Calculated properties

With DFT-PBE, we obtain for YGaN2 (P3m1) a formation energy per atom of -0.82 eV atom⁻¹.
With MS2, we obtain for Ti3Nb (I4/mmm) (remark: doubtful: it includes the strain energy of another functional's geometry) a ΔE relative to Pm-3m of 4.20 meV atom⁻¹.
Calculations on silver chromium disulfide (AgCrS2) (R3m) with DFT-PBEsol yield a formation energy per atom of -0.48 eV atom⁻¹.
Calculations on VMnZn6 (P4/mmm) with MACE-MPA-0 (machine-learned potential) yield a volume per atom of 14.2 Å³/atom.
Calculations on a 2D slab of ZrPtS2Se2 (+3% uniaxial strain in its plane, at right angles to a shortest lattice vector, other dimensions held) with HSE06@PBE yield a calculated band gap of 1.23 eV.
With PET-MAD-S 1.6 (machine-learned potential), we obtain for Bi2InN3 (P-3m1) a formation energy per atom of 0.57 eV atom⁻¹.
Calculations on TaNb4P5 (P-6m2) with DFT-PBEsol yield a lattice constant a of 3.288 Å, a c-axis length of 16.62 Å, a ρ of 7.550 g/cm³, an average nearest-neighbor distance ⟨d_NN⟩ of 2.522 Å, a shortest Nb nearest-neighbour distance of 2.520 Å and a longest Nb–neighbour distance in the first coordination sphere of 2.523 Å.
With DFT-PBEsol, we obtain for Pb2HfTiO6 (P21/c) an average nearest-neighbor distance at the 6-coordinate Hf site of 2.069 Å.